low quartz (silica)
functional: non-SCC DFTB (tight binding)
energy relative to the P6322 phase: -9.86 meV per atom